r2SCAN+rVV10 predicts that a (0001)-oriented surface of Cs₂PtIr₂Te₆ in P-31m, No. 162 has an ionisation energy of 1.34 eV.
r2SCAN predicts that BeZn₈As₆ in Cmm2, No. 35 has an atomic volume of 18.7 Å3/atom.
r2SCAN predicts that a (010)-oriented surface of Au₂Be₃ in Cmcm, No. 63 has a workfunction of 5.05 eV.
Boltzmann equation in r2SCAN, with Yb's mass set to 40 gives BaYbHf₂O₆ in Pmn2₁, No. 31 (temperature: 300, mass of: Yb, mass: 40.0) an orientation-averaged phonon thermal conductivity at 300 K from the Boltzmann transport equation using r²SCAN and a modified mass for one element of 3.98 W/m·K, a lattice thermal conductivity along the most conductive direction at 300 K (BTE, r2SCAN, atomic mass of one element changed) of 4.14 W/m·K, a r2SCAN BTE phonon thermal conductivity κ_ph in the direction of poorest heat conduction at 300 K, with one element assigned a different mass of 3.87 W/m·K, a lattice thermal conductivity anisotropy κ_max/κ_min at 300 K with one element's mass changed (BTE, r2SCAN) of 1.07, an orientationally averaged lattice thermal conductivity κ_l at 300 K with monoisotopic elements and mass substitution on one species (Peierls–Boltzmann equation, r2SCAN) of 4.00 W/m·K and a mean relative phonon linewidth at 300 K (BTE, r2SCAN, one element's mass changed) of 2.61 %.
r2SCAN predicts that MgSiTeO₆ in P4₂nm, No. 102 has a ρ_calc of 5.27 g cm⁻³, an energy above the convex hull of competing phases of 92 meV atom⁻¹ and a cohesive energy of 4.95 eV per atom.
PBEsol predicts that PbCeTeO₆ in P2₁2₁2₁, No. 19 has an atomic volume of 14.4 Å3/atom.
r2SCAN predicts that AgMg₂GaSe₄ in I-42m, No. 121 has an ε_∞ (r2SCAN) of 5.54.
HSE06 predicts that KBC₅ in P-6m2, No. 187 has a calculated E_g (direct) of 0.91 eV, a ρ_calc of 2.05 g cm⁻³ and an energy above the convex hull of competing phases of 11 meV atom⁻¹.
PBEsol gives Ti₄VB₂S₂ in Cmce, No. 64 a formation enthalpy of -1.13 eV per atom.
In the lab, Al2SiO5 (Pnma) shows a thermal conductivity of 9.09 W/(m K) (sillimanite, polycrystal, 298 K). r2SCAN predicts that sillimanite (Al₂SiO₅) (temperature: 300) has a r2SCAN-BTE phonon thermal conductivity at 300 K, maximised over all directions of 28.50 W/m·K, a direction-averaged phonon thermal conductivity of the isotopically pure crystal at 300 K from the Boltzmann transport equation with r2SCAN of 18.76 W/m·K, a r2SCAN BTE 4ph share of heat-carrying phonon scattering at T = 300 K of 8.9 %, a phonon MFP at 50% of cumulative κ_L at 300 K from the Boltzmann transport equation with r2SCAN of 50.0 nm, a lattice thermal conductivity κ_a at 300 K from r2SCAN BTE calculations of 13.12 W/m·K and a component of the lattice thermal conductivity tensor along b at 300 K (DFT-r2SCAN, BTE) of 14.09 W/m·K.
r2SCAN+DMFT at 600 K with a fixed double counting gives Nb₃MnFe₄Sb₄ in P-43m, No. 215 (double counting: fixed, bands: r2scan, kelvin: 600) (remark: sensitive to the assumed scattering) a paramagnetic PF (DMFT, 600 K) of 0.6 μW/(cm K²).
r2SCAN predicts that B19 MoIr in Pmma, No. 51 has a shear modulus μ of 184 GPa and an E of 465 GPa.
r2SCAN+U predicts that FePt₂SbO₈ in Cmmm, No. 65 has an atomic volume of 11.0 Å3/atom.
Meep, on r2SCAN with the gap of HSE06 gives Pt₄SeS₃ in P-42m, No. 111 a WGP ER (λ = 193 nm) of 36.4 dB and a wire grid polarizer transmission (193 nm) of 27 %.
r2SCAN gives Ba3Si4P6 in P21/m a ρ_calc of 3.72 g cm⁻³, an energy above the convex hull of competing phases of -1 meV atom⁻¹ and a cohesive energy of 4.29 eV per atom.
r2SCAN gives a (010)-oriented surface of YbTa₂O₆ in Pnma, No. 62 a γ_surf of 1.35 J/m².
r2SCAN predicts that Al9PbBi2Sb7Te in R3m has an energy above the convex hull of competing phases of 17 meV atom⁻¹.
r2SCAN predicts that Ca₃YO₄ in R-3m, No. 166 has a ρ_calc of 4.13 g cm⁻³, an energy above the convex hull of competing phases of 64 meV atom⁻¹, a cohesive energy of 5.87 eV per atom and a DOS at E_F of 0.13 per eV per atom.
r2SCAN gives Ta₂Zn₃Al₁₄Si in R-3m, No. 166 an incompressibility of 106 GPa.
LDA predicts that a (112)-oriented surface of YPt₂Be₂ in I4/mmm, No. 139 has a γ_surf of 1.87 J/m².
r2SCAN+rVV10 predicts that ZrSn₂Se₄ in Pbam, No. 55 has a phonon MFP at 50% of cumulative κ_L at 300 K from the Boltzmann transport equation with r2SCAN of 7.0 nm, a direction-averaged phonon thermal conductivity of the isotopically pure crystal at 300 K from the Boltzmann transport equation with r2SCAN of 1.24 W/m·K, a r2SCAN BTE 4ph share of heat-carrying phonon scattering at T = 300 K of 14.4 % and a r2SCAN-BTE phonon thermal conductivity at 300 K, maximised over all directions of 2.76 W/m·K.
G0W0@r2SCAN predicts that MgAl4 in I4/mmm has a G0W0 electron lifetime at 2 eV of 11.4 fs, a hot-electron inelastic mean free path at 2 eV calculated with G0W0 of 14.9 nm, a hot-electron inelastic mean free path at 5 eV calculated with G0W0 of 3.7 nm, a τ_h at 2 eV (G₀W₀) of 9.4 fs and a hot-hole inelastic mean free path λ_h at 2 eV from one-shot GW of 11.9 nm.
As measured, As2S3 (phase not stated) has a density of 3.5 g/cm³. r2SCAN+D4 gives anorpiment (arsenic trisulfide) a ρ_calc of 3.27 g cm⁻³ and an energy above the convex hull of competing phases of -23 meV atom⁻¹.
r2SCAN predicts that Pr(SH)₂Br in P2₁/m, No. 11 has a formation enthalpy of -1.27 eV per atom.